DFT results

r2SCAN gives Y3AgCu2Se6 (#157) a binding energy of a hydrogen-like donor of 81.4 meV, an orbital radius of a hydrogen-like donor of 5.9 Å and a static permittivity that screens a point charge of 15.0.

r2SCAN predicts that the (001) surface of K2CeHgF8 (P4/n) (remark: may be polar) has a surface energy of 1.29 J/m².